First-principles data

Formula, Space group, Case, Method, Result, measured
perovskite N₃TaTh, -, -, r2SCAN, shear modulus 151 GPa; modulus of elasticity 379 GPa, -
alpha-La₂S₃, -, -, r²SCAN+rVV10, calculated density 4.98 g/cm³; energy above the lowest-energy combination of other phases -77 meV per atom; cohesion energy 6.08 eV atom⁻¹, density = 5 g/cm³ (orthorhombic); La2S3 (phase not stated): cohesive energy = 6.04 eV per atom (heats of formation)
orthorhombic AsKMn₃Se₂, Immm, -, r²SCAN+rVV10, largest atom-resolved magnetic moment 3.99 μB; Js 0.00 T; E(lowest non-FM order) − E(FM) -460 meV per magnetic atom, -
TlI, Cmcm, -, r²SCAN+rVV10, heat of formation -0.72 eV atom⁻¹, "formation enthalpy = -0.643 eV/atom (II, 298 K)"
orthorhombic F₄MnPd, Pmn2₁, element: Pd, r²SCAN+U (U by linear response), "r2SCAN+U band gap (on-site term only, from r2SCAN linear response) 3.47 eV", -
tetragonal Pt₃V₂, I4/mmm, -, r²SCAN+D4, V/N 14.2 Å³/atom, -
LiCrVF6, P312, -, r2SCAN, magnetization M 0.67 μ_B/atom, -
cubic C₂Na₂, Pa-3, -, r2SCAN, calculated density 1.63 g/cm³; energy above the lowest-energy combination of other phases 128 meV per atom; cohesion energy 4.22 eV atom⁻¹, "C2Na2 (tetragonal, I41/acd): density = 1.575 g/cm³"
orthorhombic Br₃Tc, Fddd, -, r²SCAN+rVV10, calculated energy gap 0.00 eV, -
monoclinic F₈FeV, C2/m, -, r²SCAN+U, calculated minimum vertical gap between the valence and conduction bands 3.23 eV, -
monoclinic Cl₄Tc, P2/c, -, r²SCAN+rVV10, heat of formation -1.02 eV atom⁻¹, -
PbSeO3, Cc, -, PBE, magnetization M 0.00 μ_B/atom, -
rhombohedral CaLi₃MnN₃, R-3, -, PBE, largest atom-resolved magnetic moment 1.33 μB; Js 0.00 T; E(lowest non-FM order) − E(FM) -123 meV per magnetic atom, -
hexagonal C₃Ta₄W, P6₃/mmc, -, r2SCAN, magnetization M 0.00 μ_B/atom, -
WReB4, P-6m2, -, r2SCAN, heat of formation -0.40 eV atom⁻¹, -
AgAuP3, C2/m, -, r2SCAN, calculated energy gap 0.23 eV, -